* A15 V$_{3}$Co, neutral missing cobalt atom, supercell of 32 atoms, under cobalt-rich conditions: MACE-MPA-0 (machine-learned potential) defect formation energy 3.0 eV
* BiSb$_{3}$Se$_{3}$Te$_{3}$ (Cm, no. 8), neutral missing selenium atom (next to 3 Sb), 30-site supercell, all Δμ = 0 relative to the elemental phases: rev-vdW-DF2 defect formation energy 1.7 eV
* cadmium hafnate (Cm, no. 8), neutral hydrogen in an interstitial position, 30-site supercell, all Δμ = 0 relative to the elemental phases: r2SCAN+D3(BJ) (remark: doubtful: it includes the strain energy of another functional's geometry) defect formation energy 1.5 eV
* SnPb$_{4}$S$_{3}$Te$_{2}$ (Cm, no. 8), neutral missing lead atom (site 1 of 4), 30-site supercell, all Δμ = 0 relative to the elemental phases: rev-vdW-DF2 defect formation energy 1.8 eV
* Cu2FeGeS4 (I-42m), neutral Ge vacancy, 32-atom cell, from the pure elements: PET-OMat-S (machine-learned potential) (remark: not the ground state) defect formation energy 1.6 eV
* Al2Pd3 (I4/mmm), neutral Pd vacancy (14-fold site), 25-atom cell, Al-rich: PBEsol (remark: doubtful: it includes the strain energy of another functional's geometry) defect formation energy 0.6 eV
* C15b ZrNi$_{5}$, neutral nickel-on-zirconium antisite, supercell of 24 atoms, under zirconium-rich conditions: AM05 (remark: doubtful: it includes the strain energy of another functional's geometry) defect formation energy 4.5 eV
* Hf$_{5}$NbC$_{6}$ (P$\bar{3}$m1, no. 164), neutral missing hafnium atom (site 3 of 3), 48-site supercell, all Δμ = 0 relative to the elemental phases: r2SCAN defect formation energy 8.4 eV
* Hf2GeSiO8 (I-4), neutral Ge-on-Hf antisite (site 1 of 2), 24-atom cell, from the pure elements: PBEsol (remark: doubtful) defect formation energy 7.5 eV
* germanium, neutral germanium interstitial, 32-site supercell, all Δμ = 0 relative to the elemental phases: GFN1-xTB (tight binding) (remark: doubtful: it includes the strain energy of another functional's geometry) defect formation energy 4.2 eV
* AgCrTe$_{2}$ (R3m, no. 160), neutral carbon in an interstitial position, 28-site supercell, all Δμ = 0 relative to the elemental phases: PBE defect formation energy 2.9 eV
* H$_{2}$Al$_{2}$SO$_{3}$, neutral missing sulfur atom in a sheet, 32-site supercell, all Δμ = 0 relative to the elemental phases: PBEsol defect formation energy 0.4 eV
* sodium hydride (I4/mmm, no. 139), neutral missing sodium atom, (001) biaxial strain ε = +0.5%, 32-atom cell, H-rich limit: PET-OMat-S (machine-learned potential) defect formation energy 1.3 eV
* Zn$_{4}$S$_{2}$SeTe (Pm, no. 6), neutral zinc-on-tellurium antisite, 32-site supercell, all Δμ = 0 relative to the elemental phases: PBE defect formation energy 2.8 eV
* germanium monosulfide (R3m, no. 160), neutral hydrogen in an interstitial position, supercell of 32 atoms, under germanium-rich conditions: AM05 (remark: doubtful: it includes the strain energy of another functional's geometry) defect formation energy 1.5 eV
* HZO (P$\bar{4}$m2, no. 115), neutral missing oxygen atom (next to 2 Zr), 24-site supercell, all Δμ = 0 relative to the elemental phases: LDA (remark: doubtful: it includes the strain energy of another functional's geometry) defect formation energy 6.8 eV
* fluorite-type cobalt disilicide, neutral cobalt-on-silicon antisite, supercell of 48 atoms, under silicon-rich conditions: PBE defect formation energy 2.5 eV
* ScAl$_{2}$N$_{3}$ (P$\bar{3}$m1, no. 164), neutral aluminum-on-scandium antisite, 36-site supercell, all Δμ = 0 relative to the elemental phases: LDA (remark: doubtful: it includes the strain energy of another functional's geometry) defect formation energy 1.1 eV
* zinc-blende AlP (F-43m), neutral Al vacancy, 32-atom cell, P-rich: LDA (remark: doubtful: it includes the strain energy of another functional's geometry) defect formation energy 4.2 eV
* Nb2CO (R-3m), neutral Nb vacancy, 28-atom cell, from the pure elements: LDA (remark: doubtful: it includes the strain energy of another functional's geometry) defect formation energy 1.0 eV
* Ge$_{4}$Si (P$\bar{1}$, no. 2), neutral missing germanium atom (site 4 of 4), supercell of 30 atoms, under germanium-rich conditions: BLYP (remark: doubtful) defect formation energy 2.2 eV
* Ti$_{3}$Zn$_{3}$N (Fd$\bar{3}$m, no. 227), neutral missing titanium atom, 28-site supercell, all Δμ = 0 relative to the elemental phases: PET-MAD-S 1.6 (machine-learned potential) defect formation energy 3.4 eV
* Sc3In3AlN7 (Cm), neutral N vacancy (next to 2 Al, 3 In and 1 Sc), 28-atom cell, from the pure elements: PBEsol defect formation energy 2.5 eV
* CaPd$_{2}$P$_{2}$ (I4/mmm, no. 139), neutral missing calcium atom, 25-site supercell, all Δμ = 0 relative to the elemental phases: PET-OMAD-S (machine-learned potential) defect formation energy 3.2 eV